Computed values

BLYP run on Ta3Nb3W4Mo2 [I4/mmm] (remark: doubtful: it includes the strain energy of another functional's geometry) finished: enthalpy of formation = -0.07 eV/atom
DFT (r2SCAN) run on HfZrC [P3m1], (11-20) surface, 4.9 Å film finished: ⟨dNN⟩ = 2.162 angstrom, slab thickness between the outermost nuclei = 3.166 angstrom, shortest nearest-neighbor distance = 2.120 angstrom
DFT (r2SCAN) run on Sn₃Au₅In₆Ag [P1, triclinic], gallium substitutional on indium (Ga_In) (site 1 of 6), 1 of 12 replaced (remark: doubtful: it includes the strain energy of another functional's geometry) finished: substitution energy E_sub = 0.28 eV
r2SCAN+D3(BJ)-ATM run on half-Heusler PdTiGe, neutral antisite germanium on the titanium sublattice (Ge_Ti), 24-atom supercell, referenced to the pure elements finished: formation enthalpy = 2.47 eV
DFT (LDA) run on Al₂PtCo [P4/mmm, tetragonal] finished: electronic DOS in a window of about ±0.4 eV centered on the Fermi energy = 0.391 states/eV per atom
DFT (r2SCAN) run on Sn₅Ga₃Ba₂ [P4̄m2, tetragonal], neutral tin-site vacancy (V_Sn) (site 3 of 4), 30 atoms per supercell finished: average outward displacement of the defect's nearest neighbors = -0.102 angstrom, maximum displacement of a host atom from its unrelaxed position = 0.148 angstrom
DFT (PBEsol) run on Ga₂PdHf₆ [P6̄2m, hexagonal], (101̄0) facet, slab thickness = 6.7 Å finished: surface energy γ = 2.11 J m-2
DFT (PBEsol) run on MnSn₂Te₄ [C2/m, monoclinic], (110) facet, slab thickness = 11.7 Å finished: net spin moment = 0.50 μB/atom
r2SCAN+rVV10 run on SiTe [P3̄m1, trigonal], 2D form, number of layers: 2 finished: ⟨dNN⟩ = 2.671 angstrom, thickness between the outermost atoms = 12.47 angstrom, mean layer spacing = 7.994 angstrom
HISS run on MnVCa₂O₇ [Cm, monoclinic], neutral oxygen-site vacancy (v_O) (site 5 of 5), 33 atoms per supercell finished: computed largest Eg near the Fermi energy = 3.688 eV, computed energy of the lowest unoccupied state relative to the highest occupied state = 3.688 eV, net spin magnetisation per cell = 8 μ_B, largest local magnetic moment (spin contribution) = 2.535 μ_B
DFT (r2SCAN) run on Zn₆Ag₃Au₂ [C2/m, monoclinic], (100) facet, slab thickness = 12.5 Å finished: electronic DOS in a window of about ±0.2 eV centered on the Fermi energy = 0.276 states/eV per atom
DFT (PBEsol) run on HgMgSe₂ [P1, triclinic], neutral mercury-site vacancy (V_Hg) (site 1 of 2), 32-atom supercell, referenced to the pure elements finished: formation enthalpy = 1.49 eV
DFT (PBEsol) run on alpha-RuP4 [P21/c], (010) surface, 11.6 Å film finished: surface energy γ = 1.98 J m-2
hybrid DFT (HSE06) run on AlGaRu₄Sc₂ [P4/mmm, tetragonal], tin substitutional on gallium (Sn_Ga), 1 of 4 replaced finished: substitution energy E_sub = -0.28 eV
PET-MAD-S 1.6 (machine-learned potential) run on ZnAg₂AsSe₂S₂ [C2, monoclinic] finished: enthalpy of formation = -0.26 eV/atom
DFT (r2SCAN) run on AlGaAg₆ [P4/mmm, tetragonal], lithium substitutional on silver (Li_Ag) (next to 8 Ag and 4 Ga), 1 of 24 replaced finished: substitution energy E_sub = -0.66 eV
hybrid DFT (HSE06) run on In₅Rh₂Ba [Immm, orthorhombic], (010) facet, slab thickness = 15.6 Å (remark: doubtful: it includes the strain energy of another functional's geometry) finished: surface energy γ = 0.86 J m-2
r2SCAN+SOC run on Y4CuZn2Ga [R-3m], (11-20) surface, 12.4 Å film (remark: doubtful: it includes the strain energy of another functional's geometry) finished: surface energy γ = 1.13 J m-2
r2SCAN+D3(BJ)-ATM run on CdRb₂F₂Cl₂ [I4/mmm, tetragonal], (100) facet, slab thickness = 4.6 Å finished: conduction band minimum below the vacuum level = 1.90 eV
DFT (r2SCAN) run on InCuSTe [Cc, monoclinic], (010) facet, slab thickness = 12.4 Å finished: computed VBM–CBM gap = 0.93 eV
DFT (r2SCAN) run on ZrPd2Cu [I4/mmm], (100) surface, 3.9 Å film finished: surface energy γ = 2.00 J m-2
HISS run on anti-CdI2-type Ti₂O, nitrogen substitutional on oxygen (N_O), x_N = 11.1% finished: electronic DOS in a window of about ±0.4 eV centered on the Fermi energy = 0.216 states/eV per atom
DFT (r2SCAN) run on Pd2AuIn [P4/mmm], neutral C interstitial, 32-atom cell, from the pure elements finished: formation enthalpy = 3.49 eV
DFT (r2SCAN) run on perovskite GaLuO₃ [Pnma, orthorhombic], (001) facet, slab thickness = 10.3 Å finished: IP = 6.47 eV